compound & symmetry & case & observed & method & remark & average electron effective mass [m_e] \\
\hline
Rb4F3Br & Pmmm & on the lattice of Cs4F3Br & - & GGA-PBEsol & - & 0.48 \\
LiAs$_3$O$_8$ & C2/m & -3% biaxial strain in the (001) plane & - & r²SCAN & - & 0.54 \\
TiSn$_2$SSe$_5$ & P3m1 & - & - & BEEF-vdW & doubtful & 0.33 \\
BaRuO4 & I41/a & - & - & r²SCAN & not the ground state & 1.97 \\
Rb$_2$GeBr$_3$Cl$_2$I & Cm & - & - & GGA-PBEsol & - & 0.28 \\
Zn$_6$S$_2$SeTe$_3$ & P3m1 & - & - & GGA-PBEsol & - & 0.10 \\
LuBiC$_3$N$_6$ & R3 & +2% biaxial strain in the (0001) plane, other dimensions held & - & r²SCAN & - & 1.30 \\
C$_4$H$_2$N$_{10}$O$_7$ & Pc & at 1.5 GPa & - & SOGGA11 & doubtful & 7.87 \\
C$_3$H$_9$ClPb & P2$_1$/m & - & - & r2SCAN+rVV10+SOC & - & 0.67 \\
PbCd3Se2S2 & P1 & P1 order with 68% unlike pairs & - & r²SCAN & - & 0.49 \\
C6H18BGaO & P21/c & - & - & r2SCAN+D3(BJ)-ATM & doubtful: the cell isn't fully relaxed & 0.87 \\
tungstic oxide & P$\bar{4}$2$_1$m & - & WO3 (P21/c): electron mass 0.9 m_e (298 K, approximate value) & GGA-PBEsol & doubtful & 0.33 \\